First-principles data

formula  symmetry  system  method  result  expt.
Rb$_2$HgPdCl$_6$ (rubidium mercury palladium chloride)  I4/mmm  -  r2SCAN+rVV10  crystallographic density D$_x$ 4.12 g/cm3; formation energy ΔE$_{cp}$ relative to the most competing phases 21 meV atom⁻¹; energy of cohesion 2.89 eV/atom  -
Ca4Ni3C5  C2/m  no spin  r2SCAN  crystallographic density D$_x$ 3.32 g/cm3; energy of cohesion 5.26 eV/atom; DOS at E$_F$ 0.17 per eV per atom  -
platinum(II) bromide  Immm  -  r2SCAN+rVV10  crystallographic density D$_x$ 7.30 g/cm3; energy of cohesion 3.25 eV/atom  PtBr2 (phase not stated): density = 6.65 g/cm³ (298 K), cohesive energy = 2.96 eV per atom (heats of formation)
NdRu2B2  Fddd, No. 70  -  PBE  crystallographic density D$_x$ 8.18 g/cm3; formation energy ΔE$_{cp}$ relative to the most competing phases -57 meV atom⁻¹; DOS at E$_F$ 0.44 per eV per atom  -
BSTa  Cmcm  -  r2SCAN+rVV10  crystallographic density D$_x$ 9.10 g/cm3; formation energy ΔE$_{cp}$ relative to the most competing phases 404 meV atom⁻¹; energy of cohesion 6.54 eV/atom; DOS at E$_F$ 0.38 per eV per atom  -
thortveitite-type Mn2P2O7  C2/m  -  r2SCAN+rVV10  crystallographic density D$_x$ 3.78 g/cm3; energy of cohesion 5.47 eV/atom  density = 3.71 g/cm³ (monoclinic, 298 K)
B2 osmium monosilicide  -  -  PBE  crystallographic density D$_x$ 14.00 g/cm3; energy of cohesion 6.81 eV/atom; DOS at E$_F$ 0.15 per eV per atom  density = 13.98 g/cm³ (CsCl type)
B-tantalum pentoxide  -  -  r2SCAN  crystallographic density D$_x$ 8.75 g/cm3; formation energy ΔE$_{cp}$ relative to the most competing phases -112 meV atom⁻¹; energy of cohesion 7.39 eV/atom  Ta2O5 (orthorhombic): density = 8 g/cm³; Ta2O5 (phase not stated): cohesive energy = 7.16 eV per atom (atomization enthalpy at 298 K, from measured heats, thermochemical cycle)